First-principles data

Within DFT (r2SCAN), a (10-14) slab of rhombohedral Rh3Gd (space group R-3m, rhombohedral) is found to have an E_surf of 1.98 J/m².

The (10-10) surface of InRh12Sb10Se13 (space group P3) was studied in r2SCAN+rVV10, where its E_surf equals 1.40 J/m².

A (001) slab of monoclinic KCs2B6O10Br (space group Cm, monoclinic) was studied in DFT (r2SCAN) (remark: may be polar), where its E_surf equals 0.43 J/m².

The (100) surface of AgAu2ScGa2O6 (space group C2/m) was studied in DFT (r2SCAN), where its E_surf equals 0.79 J/m².

Within DFT (r2SCAN), the (0001) surface of GeSi (space group R-3m) is found to have an E_surf of 1.42 J/m².

Within DFT (r2SCAN), a (0001) slab of rhombohedral AlOsRu6Ti6 (space group R-3m, rhombohedral) is found to have an E_surf of 3.15 J/m².

Within DFT (r2SCAN), a (111) slab of pyrochlore Sn2Gd2O7 (remark: may be polar) is found to have an E_surf of 1.66 J/m².

A (010) slab of monoclinic TiDy12Si11O41 (space group Cm, monoclinic) was studied in DFT (r2SCAN), where its E_surf equals 1.41 J/m².

Within DFT (r2SCAN), a (112) slab of tetragonal Rh2KP2 (space group I4/mmm, tetragonal) is found to have an E_surf of 0.98 J/m².

A (10-10) slab of hexagonal ThO4C (space group P-62c, hexagonal) was studied in r2SCAN+rVV10, where its E_surf equals 1.16 J/m².

Within r2SCAN+rVV10, the (111) surface of CdS2 (space group Pnnm) is found to have an E_surf of 0.55 J/m².

A (011) slab of orthorhombic ordered Cd0.75Zn0.25O (space group Pmn21, orthorhombic) was studied in r2SCAN+rVV10, where its E_surf equals 1.20 J/m².

Within DFT (r2SCAN), the (20-1) surface of Fe2RhPt2Al (space group P2/m) is found to have an E_surf of 1.88 J/m².

The (100) surface of KNiCr4S8 (space group C2/m) was studied in DFT (r2SCAN), where its E_surf equals 0.64 J/m².

A (010) slab of triclinic Sc15MnGdBa15O40 (space group P1, triclinic) was studied in DFT (r2SCAN), where its E_surf equals 0.98 J/m².

Within DFT (r2SCAN), a (001) slab of orthorhombic CoTc3Th2Si4 (space group Ibam, orthorhombic) (without spin polarization) is found to have an E_surf of 1.62 J/m².

The (110) surface of HgZn4BeTe6 (space group P-421m) was studied in r2SCAN+rVV10, where its E_surf equals 0.42 J/m².

A (10-13) slab of hexagonal CuBaH (space group P63/mmc, hexagonal) was studied in DFT (r2SCAN), where its E_surf equals 0.41 J/m².

Within DFT (r2SCAN), the (201) surface of TiMo2Au (space group P42/mmc) is found to have an E_surf of 2.44 J/m².

A (0001) slab of rhombohedral Sc4Pb3O12 (space group R3, rhombohedral) was studied in DFT (r2SCAN), where its E_surf equals 0.89 J/m².

A (100) slab of tetragonal SiO2 (space group I-42d, tetragonal) was studied in r2SCAN+rVV10, where its E_surf equals 1.48 J/m². Measurements on SiO2 (phase not stated) find a mean surface energy of 0.287 J/m².

Within r2SCAN+rVV10, a (100) slab of monoclinic GaInMg2I6 (space group P21/m, monoclinic) is found to have an E_surf of 0.22 J/m².

A (001) slab of triclinic La4Si4O13 (space group P-1, triclinic) was studied in DFT (r2SCAN), where its E_surf equals 0.77 J/m².

Within DFT (r2SCAN), a (011) slab of orthorhombic InYBa2O5 (space group Ima2, orthorhombic) (remark: may be polar) is found to have an E_surf of 1.01 J/m².

A (101) slab of tetragonal HgCaF4 (space group P4/mmm, tetragonal) was studied in r2SCAN+rVV10, where its E_surf equals 0.55 J/m².

Within DFT (r2SCAN), a (0001) slab of hexagonal Pd9Ni3Hf4 (space group P-6m2, hexagonal) (without spin polarization) is found to have an E_surf of 1.72 J/m².

Within DFT (r2SCAN), a (100) slab of tetragonal PdCo (space group P4/nmm, tetragonal) is found to have an E_surf of 1.88 J/m².

Within DFT (r2SCAN), a (21-31) slab of hexagonal Nd3NaSiS7 (space group P63, hexagonal) is found to have an E_surf of 0.74 J/m².

A (001) slab of triclinic V3KTe3 (space group P-1, triclinic) was studied in r2SCAN+rVV10, where its E_surf equals 0.27 J/m².

The (11-21) surface of Nd14O20Se (space group P-3) was studied in r2SCAN+U, where its E_surf equals 0.94 J/m².

Within DFT (r2SCAN), a (010) slab of orthorhombic WTl2O6 (space group Aea2, orthorhombic) is found to have an E_surf of 0.75 J/m².

Within DFT (r2SCAN), the (0001) surface of CsScTa2S6 (space group P63/mcm) is found to have an E_surf of 0.18 J/m².